First-principles data

## ScSb3S6 (P21/m), holes
r2SCAN with spin–orbit coupling results
remark: The undoped crystal's own electrons and holes change the coefficient by 10 μV/K or more up to 10¹⁸ per cm³ at 900 K, and the second set's often at heavier doping and lower temperature too. Those values hang on the gap, and on giving electrons and holes the same relaxation time. r2SCAN usually makes a gap too narrow. HSE06 gives these bands a gap of 1.38 eV
thermoelectric power at 900 K and a carrier density of 1e+18 cm⁻³: 440 μV K⁻¹
thermoelectric power at 900 K and a carrier density of 1e+19 cm⁻³: 432 μV K⁻¹
thermoelectric power at 900 K and a carrier density of 1e+20 cm⁻³: 238 μV K⁻¹
thermoelectric power at 900 K and a carrier density of 1e+21 cm⁻³: 60 μV K⁻¹

## orthorhombic LiBaGe2 (Pnma), electron carriers
HSE06 with spin–orbit coupling results
thermoelectric power at 900 K and a carrier density of 1e+18 cm⁻³: 3 μV K⁻¹
thermoelectric power at 900 K and a carrier density of 1e+19 cm⁻³: 3 μV K⁻¹
thermoelectric power at 900 K and a carrier density of 1e+20 cm⁻³: 3 μV K⁻¹
thermoelectric power at 900 K and a carrier density of 1e+21 cm⁻³: 8 μV K⁻¹